Simulation summary

With HSE06 hybrid DFT, we obtain for a (11$\bar{2}$0)-oriented rhombohedral Zn$_5$SSe$_3$Te surface (No. 160) (film 8.0 angstroms in thickness) a mean distance to the nearest neighbour of 2.398 Å, a distance between the film's outermost nuclei of 7.097 Å and a shortest distance between two atoms of 2.274 Å.
With r2SCAN meta-GGA, we obtain for a (110)-oriented tetragonal Ru$_4$Nb$_3$Ta surface (No. 123) (film 10.7 angstroms in thickness) a mean distance to the nearest neighbour of 2.642 Å, a distance between the film's outermost nuclei of 8.991 Å and a shortest distance between two atoms of 2.536 Å.
With r2SCAN meta-GGA, we obtain for a (001)-oriented orthorhombic Zn$_5$Rh$_6$B surface (No. 71) (film 6.1 angstroms in thickness) a mean distance to the nearest neighbour of 2.414 Å, a distance between the film's outermost nuclei of 4.651 Å and a shortest distance between two atoms of 2.255 Å.
With r2SCAN meta-GGA, we obtain for a (110)-oriented orthorhombic CuAuBa$_2$ surface (No. 38) (film 9.7 angstroms in thickness) a mean distance to the nearest neighbour of 2.955 Å, a distance between the film's outermost nuclei of 8.210 Å and a shortest distance between two atoms of 2.653 Å.
With r2SCAN+D3(BJ), we obtain for a sheet of Hf5S7Se3 (Cm) (2 layers) a mean distance to the nearest neighbour of 2.563 Å, a height between the outermost atoms of 9.245 Å and a mean spacing of the layers of 6.021 Å.
Calculations on a (0001)-oriented hexagonal InPd$_3$ surface (No. 194) (film 15.9 angstroms in thickness) with r2SCAN meta-GGA yield a mean distance to the nearest neighbour of 2.796 Å, a distance between the film's outermost nuclei of 13.69 Å and a shortest distance between two atoms of 2.783 Å.
Calculations on the (010) surface of Ta3V2Mo3 (Immm) (9.0 Å film) with r2SCAN meta-GGA yield a mean distance to the nearest neighbour of 2.637 Å, a distance between the film's outermost nuclei of 6.772 Å and a shortest distance between two atoms of 2.526 Å.
With r2SCAN meta-GGA, we obtain for a (10$\bar{1}$0)-oriented rhombohedral ScLa$_2$ surface (No. 155) (film 7.1 angstroms in thickness) a mean distance to the nearest neighbour of 3.362 Å, a distance between the film's outermost nuclei of 6.065 Å and a shortest distance between two atoms of 3.249 Å.
With r2SCAN meta-GGA, we obtain for the (110) surface of Ti2CoCu (P4mm) (4.3 Å film) a mean distance to the nearest neighbour of 2.357 Å, a distance between the film's outermost nuclei of 2.304 Å and a shortest distance between two atoms of 2.245 Å.
Calculations on the (001) surface of CdGa2SnO6 (C2/c) (5.5 Å film) with HSE06 hybrid DFT yield a mean distance to the nearest neighbour of 1.893 Å, a distance between the film's outermost nuclei of 3.922 Å and a shortest distance between two atoms of 1.835 Å.
With DFT (PBEsol), we obtain for a slab model of the (0001) surface of Ga$_2$Mg (about 10 Å thick, with tin in place of the outermost gallium) a mean distance to the nearest neighbour of 2.754 Å, a height between the outermost atoms of 10.30 Å and a distance from a replaced site to the nearest atom of the rest of the film of 2.960 Å.
Calculations on TbNiAl$_{2}$ (001) (Cmcm) (6.8 Å film) with DFT (PBEsol) yield a mean distance to the nearest neighbour of 2.504 Å, a distance between the film's outermost nuclei of 5.853 Å and a shortest distance between two atoms of 2.421 Å.